With r2SCAN+rVV10, we obtain for cubic K3PoF [Pm-3m, cubic] an average electron effective mass of 0.25 m_0.

Calculations on monoclinic K2ErBiTe4 [P2/m, monoclinic] with r2SCAN+rVV10 yield an average electron effective mass of 0.28 m_0.